DFT results

r2SCAN gives an In atom (bonded to 5 O; 3.79 Å from the defect) at interstitial H (charge -1; as a hydroxyl; nearest metals In at 2.6 Å, In at 2.6 Å, Ga at 2.7 Å, Ga at 2.8 Å and In at 2.8 Å) in low-density amorphous structure of InGaZnO4 at 5.24 grams per cubic centimetre (remark: such values missed their lab check, which had only other elements; a learned potential made the glass; metals trap two of the electrons, and in HSE06 such forms are almost never as stable as charge +1) a quadrupole coupling C_Q of ¹¹⁵In of 222 MHz and a field-gradient asymmetry η of 0.73.